Simulation summary

TPSS predicts that a neutral N vacancy (next to 1 Al and 3 B) in AlBN2 (space group R3m) (28-atom cell) (remark: doubtful: the moment doesn't fit the electron count, so bands are partly filled on this k-mesh) has a total spin moment ms of the cell of 0.531 Bohr magnetons and a max. atomic spin moment ms of 0.050 Bohr magnetons. RPBE gives a N atom occupying an O lattice site (site 4 of 4) in Hf1 O4 Zr1 (space group P2_1/m) (12.5% N) a total spin moment ms of the cell of 1 Bohr magnetons and a max. atomic spin moment ms of 0.223 Bohr magnetons. DFT (PBEsol) predicts that a neutral S self-interstitial in Mn1 S1 (space group R-3m) (28-atom cell) has a total spin moment ms of the cell of 0.001 Bohr magnetons and a max. atomic spin moment ms of 3.960 Bohr magnetons. LAK predicts that a Fe atom occupying a Ga lattice site in F3 Ga1 (space group R-3c) (1 in 8) has a total spin moment ms of the cell of 5 Bohr magnetons and a max. atomic spin moment ms of 4.329 Bohr magnetons.